DFT results

Calculations on GaZnZr4 [I422, #97] with DFT-r2SCAN yield a shear modulus of 50.0 GPa, a Young's modulus of 130 GPa, a Poisson's ratio σ of 0.30, a density ρ of 6.87 g/cc, a K of 107 GPa and a universal anisotropy of 0.54.
Calculations on AgCl6RuTl2 [C2/m, #12] with r2SCAN+rVV10 yield an enthalpy of formation of -1.0 eV per atom.